DFT-PBEsol predicts that Sn₆AuPtGe₂ in P1, No. 1 has a mixing enthalpy with respect to C222 PtAuSn₈ and C222 PtAuGe₈ of 9.277 meV per atom.
MACE-MPA-0 (machine-learned potential) gives the (001) face of ScNaSi₂O₆ in C2/c, No. 15 (7.7 Å film) a surface formation energy of 1.30 J m⁻².